Simulation summary

- underdense amorphous InGaZnO$_{4}$ of density 4.75 g/cm³, O atom (bonded to 2 In and 1 Zn; 3.92 Å from the defect) at interstitial H (charge +1; as a hydroxyl; nearest metals Ga at 2.6 Å, In at 2.8 Å, Ga at 2.9 Å, Zn at 3.0 Å and Zn at 3.4 Å): LAK on r2SCAN geometries (remark: such values missed their lab check; a learned potential made the glass) C_Q(¹⁷O) 5.20 MHz
- amorphous In-Ga-Zn oxide (In:Ga:Zn = 2:1:3), O atom (bonded to 1 In, 1 Ga and 1 Zn; to 2 In, 1 Ga and 1 Zn without the defect; 2.63 Å from the defect) at an O vacancy holding one H (charge -1; as H on metal; the missing O was bonded to 2 In, 1 Ga and 1 Zn; nearest metals In at 2.1 Å, Zn at 2.1 Å, Ga at 2.1 Å, In at 2.2 Å and Zn at 3.3 Å): HSE06 on r2SCAN geometries (remark: such values missed their lab check; a learned potential made the glass; metals trap two of the electrons, and in HSE06 such forms are almost never as stable as charge +1; includes a lasting rearrangement of the glass; the sign means little, as η is near 1) C_Q(¹⁷O) 3.02 MHz
- amorphous In-Ga mixed oxide with a molar In-to-Ga ratio of 2:1, O atom (bonded to 3 In; 2.76 Å from the defect) at interstitial H (charge -1; as H on metal; nearest metals In at 1.9 Å, Ga at 2.4 Å, In at 2.6 Å, Ga at 2.9 Å and In at 3.0 Å): r2SCAN meta-GGA (remark: such values missed their lab check; a learned potential made the glass; usually not the lowest form at this charge) C_Q(¹⁷O) 4.08 MHz, electric field gradient asymmetry parameter 0.77
- amorphous mixed oxide of indium, gallium and zinc in the atomic proportions 2:1:2, O atom (bonded to 2 In and 1 Zn; 2.76 Å from the defect) at interstitial H (charge -1; as H on metal; nearest metals Zn at 1.7 Å, Zn at 1.7 Å, In at 2.7 Å, In at 3.2 Å and Zn at 3.4 Å): r2SCAN meta-GGA (remark: such values missed their lab check; a learned potential made the glass; usually not the lowest form at this charge) C_Q(¹⁷O) 5.75 MHz, electric field gradient asymmetry parameter 0.70
- amorphous Ga-Zn mixed oxide with a molar Ga-to-Zn ratio of 1:5, O atom (bonded to 1 Ga and 3 Zn at 1.93 to 2.13 Å), defect-free, melt-quenched sample 2: r2SCAN with semicore states (remark: such values missed their lab check; a learned potential made the glass) C_Q(¹⁷O) -3.22 MHz
- amorphous mixed oxide of indium, gallium and zinc in the atomic proportions 3:2:1, O atom (bonded to 2 In and 1 Ga; 3.06 Å from the defect) at interstitial H (charge -1; as a hydroxyl; nearest metals Zn at 2.6 Å, Ga at 2.6 Å, In at 2.8 Å, Ga at 2.9 Å and Zn at 3.3 Å): r2SCAN meta-GGA (remark: such values missed their lab check; a learned potential made the glass; metals trap two of the electrons, and in HSE06 such forms are almost never as stable as charge +1; includes a lasting rearrangement of the glass) C_Q(¹⁷O) 5.25 MHz, electric field gradient asymmetry parameter 0.52
- amorphous mixed oxide of indium, gallium and zinc in the atomic proportions 3:1:2, O atom (bonded to 3 In and 1 Zn at 2.02 to 2.26 Å) (the highest in coupling of 3 such), defect-free, melt-quenched sample 4: HSE06 on r2SCAN geometries (remark: such values missed their lab check; a learned potential made the glass) C_Q(¹⁷O) 3.99 MHz
- amorphous mixed oxide of indium, gallium and zinc in the atomic proportions 1:3:6, O atom (bonded to 4 Zn; 3.66 Å from the defect) at an O vacancy holding one H (charge -1; as H on metal; the missing O was bonded to 2 Ga and 2 Zn; nearest metals Ga at 1.8 Å, Ga at 2.2 Å, Zn at 2.4 Å, Zn at 2.6 Å and Zn at 2.9 Å): r2SCAN meta-GGA (remark: such values missed their lab check; a learned potential made the glass; metals trap two of the electrons, and in HSE06 such forms are almost never as stable as charge +1) C_Q(¹⁷O) -1.71 MHz, electric field gradient asymmetry parameter 0.75
- amorphous Ga-Zn mixed oxide with a molar Ga-to-Zn ratio of 5:1, O atom (bonded to 3 Ga at 1.84 to 1.93 Å) (the lower in coupling of 2 such), defect-free, melt-quenched sample 2: LAK on r2SCAN geometries (remark: such values missed their lab check; a learned potential made the glass) C_Q(¹⁷O) 4.57 MHz
- amorphous In-Zn oxide (In:Zn = 1:5), O atom (bonded to 1 In and 3 Zn at 1.99 to 2.09 Å), defect-free, quenched sample 2: r2SCAN meta-GGA (remark: such values missed their lab check; a learned potential made the glass) C_Q(¹⁷O) -2.97 MHz, electric field gradient asymmetry parameter 0.34
- amorphous mixed oxide of indium, gallium and zinc in the atomic proportions 1:1:2, O atom (bonded to 1 In, 1 Ga and 1 Zn at 1.96 to 2.14 Å), defect-free, melt-quenched sample 3: LAK on r2SCAN geometries (remark: such values missed their lab check; a learned potential made the glass) C_Q(¹⁷O) 4.26 MHz
- amorphous mixed oxide of indium, gallium and zinc in the atomic proportions 1:3:2, O atom (bonded to 2 Ga and 2 Zn; 2.69 Å from the defect) at interstitial H (charge +1; as a hydroxyl; nearest metals Zn at 2.5 Å, In at 2.5 Å, Ga at 2.5 Å, Zn at 2.6 Å and In at 2.7 Å): r2SCAN meta-GGA (remark: such values missed their lab check; a learned potential made the glass) C_Q(¹⁷O) -1.78 MHz, electric field gradient asymmetry parameter 0.79
- amorphous In-Zn mixed oxide with a molar In-to-Zn ratio of 1:3, O atom (bonded to 4 Zn; 3.76 Å from the defect) at interstitial H (charge -1; as a hydroxyl; nearest metals Zn at 2.2 Å, Zn at 2.3 Å, Zn at 2.4 Å, Zn at 2.6 Å and In at 2.8 Å): HSE06 on r2SCAN geometries (remark: such values missed their lab check; a learned potential made the glass; it may ionize in a larger cell; metals trap two of the electrons, and in HSE06 such forms are almost never as stable as charge +1) C_Q(¹⁷O) 2.24 MHz
- amorphous In-Zn mixed oxide with a molar In-to-Zn ratio of 1:2, O atom (bonded to 2 In and 2 Zn; 3.90 Å from the defect) at interstitial H (charge +1; as a hydroxyl; nearest metals Zn at 2.4 Å, Zn at 2.6 Å, Zn at 2.6 Å, Zn at 2.6 Å and Zn at 2.7 Å): HSE06 on r2SCAN geometries (remark: such values missed their lab check; a learned potential made the glass; the structure isn't a minimum in HSE06) C_Q(¹⁷O) 2.21 MHz
- amorphous In-Ga mixed oxide with a molar In-to-Ga ratio of 3:1, O atom (bonded to 4 In; 3.94 Å from the defect) at interstitial H (charge -1; as a hydroxyl; nearest metals In at 2.4 Å, In at 2.5 Å, In at 2.6 Å, Ga at 2.9 Å and In at 2.9 Å): HSE06 on r2SCAN geometries (remark: such values missed their lab check; a learned potential made the glass; it may ionize in a larger cell; metals trap two of the electrons, and in HSE06 such forms are almost never as stable as charge +1) C_Q(¹⁷O) 2.52 MHz
- amorphous mixed oxide of indium, gallium and zinc in the atomic proportions 4:1:1, O atom (bonded to 4 In; 2.45 Å from the defect) at an O vacancy (charge +2; the missing O was bonded to 3 In and 1 Ga; nearest metals In at 2.2 Å, In at 2.3 Å, In at 2.4 Å, Ga at 2.4 Å and In at 3.1 Å): HSE06 on r2SCAN geometries (remark: such values missed their lab check; a learned potential made the glass) C_Q(¹⁷O) 3.89 MHz